DFT results

compound	symmetry	system	functional	remark	result
tetragonal Hg2GeTe4	I-4	Ag interstitial defect	r2SCAN+rVV10	sensitive to the k-mesh, may include the filling of a band	Ag–host binding energy for a single guest atom -0.70 eV
trigonal Mg2CaCl6	P-31m	-	hybrid DFT (HSE06)	-	calculated E_gap 6.82 eV
monoclinic AlRb6Sb3	P21/m	-	r2SCAN+rVV10	-	bulk modulus 16 GPa
tetragonal AlZn2Mg4LiTe8	I-4m2	-	DFT (r2SCAN)	-	magnetic moment 0.00 μB/atom
triclinic (H3O)8Sn3(XeCl4)Cl20·32H2O	P-1	ISPIN = 1	r2SCAN+rVV10	-	volume per atom 11.2 A^3/atom
Ca3MgSe4	Pm-3m	compare: mixture	DFT (PBEsol)	-	volume calculated with the PBEsol functional 24.17 A^3/atom; E_f (PBEsol) -1.817 eV/atom
Ba16Sr7PtU8O48	I4/m	-	DFT (r2SCAN)	-	volumetric mass density 6.85 g cm⁻³; ΔE vs. competing phases 41 meV atom⁻¹; atomization energy per atom 6.12 eV/atom
orthorhombic SnLi2Se3	Cmc21	-	r2SCAN+rVV10	-	magnetic moment 0.00 μB/atom
(301) orthorhombic RhRu2Ge3 surface	P212121	-	DFT (r2SCAN)	-	electron work function 5.05 eV
orthorhombic La3NTe	Pnma	-	DFT (PBEsol)	-	volume per atom 25.6 A^3/atom
monoclinic ordered Mg0.5Zn0.5Ru4	P2/m	-	DFT (r2SCAN)	-	modulus of elasticity in shear 126 GPa; E 318 GPa
Ti2Os4SnGe	P4/mmm	(112) surface	DFT (r2SCAN)	-	electron work function 4.55 eV